DFT results

crystal; space group; system; functional; result
ilmenite-type zinc metastannate; -; O 1s photoelectron line; HSE; core-electron binding energy (CEBE) measured from the VB top 526.62 eV
ordered Cd0.5Zn0.5SiAs2; I-4, no. 82; at 300 kelvin; r²SCAN; "phonon frequency below which 50% of the heat is carried 37 cm^-1; phonon frequency below which 90% of the heat is carried 103 cm^-1"